Computed values

1. InGaZnO4 (No. 10), point defect N_i, Ga and Zn ordered in rows, charge +2, spin 1/2, about Cs symmetry, nucleus: In with 6 O at 2.09 to 2.43 Å and 1 N at 2.20 Å, 2.2 Å from the atom with the most spin: PBEsol on HSE06 geometries NQCC of ¹¹⁵In -145 MHz, net unpaired spin inside the atomic Voronoi polyhedron -0.001 electrons
2. c-In2O3, point defect Fe_In, charge +2, spin 3/2, on the In site with 6 O at a mean 2.18 Å, about S6 symmetry, nucleus: In with 6 O at 2.13 to 2.23 Å, 6.35 Å from the atom with the most spin, mean of 6 alike: PBEsol on HSE06 geometries NQCC of ¹¹⁵In -102 MHz, net unpaired spin inside the atomic Voronoi polyhedron 0.000 electrons